YAcNa2Te2S2 (P2/m) was studied in MS0 (remark: doubtful), where its mean electron effective mass equals 0.47 m_e.
Within DFT (PBEsol), BSiAsN4 (R3) is found to have a mean electron effective mass of 0.90 m_e.
AsSeBr (P3m1) was studied in HLE16, where its mean electron effective mass equals 0.48 m_e.
Within PBEsol+U, SrZnO2 (R-3m) is found to have a mean electron effective mass of 0.48 m_e.
ZnLiAgTe2 (P3m1) was studied in optB86b-vdW, where its mean electron effective mass equals 0.07 m_e.
Within r2SCAN meta-GGA, VZnAgS3O (P1) is found to have a mean electron effective mass of 0.71 m_e.
Within revTPSS, Th2ZnMgN4 (Pmm2) is found to have a mean electron effective mass of 0.26 m_e.
IrLiTe2 (P6_3/mmc) was studied in SCAN, where its mean electron effective mass equals 0.47 m_e.
Within optB86b-vdW, BeHg2Te3 (Cmc21) is found to have a mean electron effective mass of 0.04 m_e.
Zn3PbSeTe3 (Pmm2) was studied in DFT (PBEsol), where its mean electron effective mass equals 0.23 m_e.
LiLaPbSeTe2 (Cmcm) was studied in WC, where its mean electron effective mass equals 0.47 m_e.
Within vdW-DF3-opt2, Al2CaP2 (R-3m) (remark: doubtful: the gap is so narrow that the bands may be inverted) is found to have a mean electron effective mass of 0.36 m_e.
AlGa6N7 (R3m) was studied in r²SCAN+D4, where its mean electron effective mass equals 0.19 m_e.
Within DFT (PBEsol), MoSnO4 (P213) is found to have a mean electron effective mass of 4.18 m_e.
LiCuSc2S4 (I-42m) was studied in optB88-vdW, where its mean electron effective mass equals 1.45 m_e.
Al5N2PAs2 (Cm) was studied in DFT-LDA (remark: doubtful), where its mean electron effective mass equals 0.36 m_e.
Within r²SCAN+rVV10, PtTeCl2 (P2_1/m) is found to have a mean electron effective mass of 0.41 m_e.
Zn5CdSSe5 (Pm) was studied in DFT (PBEsol), where its mean electron effective mass equals 0.10 m_e.
Within r2SCAN meta-GGA, Sc4SiO8 (C2/m) is found to have a mean electron effective mass of 2.54 m_e.
AlAuTe2 (I-42d) was studied in HSE06 hybrid DFT, where its mean electron effective mass equals 0.09 m_e.
Within rVV10, AlSiTe (R-3m) is found to have a mean electron effective mass of 0.30 m_e.
Within DFT (PBEsol), CaSrBaAs2 (Cmc2_1) is found to have a mean electron effective mass of 0.35 m_e.
Within rev-vdW-DF2, Zn2CdMgTe4 (I-4) is found to have a mean electron effective mass of 0.10 m_e.
TlRb2PO4 (Imm2) was studied in DFT (PBEsol), where its mean electron effective mass equals 1.08 m_e.